{"compound": "amorphous In-Zn mixed oxide with a molar In-to-Zn ratio of 5:1", "system": "O atom (bonded to 3 In and 1 Zn at 1.98 to 2.39 Å), defect-free, quenched sample 3", "method": "LAK on r2SCAN geometries", "remark": "such values missed their lab check; a learned potential made the glass", "NQCC C_Q for ¹⁷O [MHz]": 1.47}
{"compound": "amorphous In-Ga mixed oxide with a molar In-to-Ga ratio of 1:2", "system": "O atom (bonded to 1 In and 2 Ga; 2.38 Å from the defect) at an O vacancy (charge 0; the missing O was bonded to 3 Ga; nearest metals Ga at 1.5 Å, In at 2.2 Å, Ga at 2.8 Å, Ga at 2.9 Å and Ga at 3.4 Å)", "method": "r2SCAN", "remark": "such values missed their lab check; a learned potential made the glass", "NQCC C_Q for ¹⁷O [MHz]": 5.13, "EFG asymmetry parameter η": 0.40}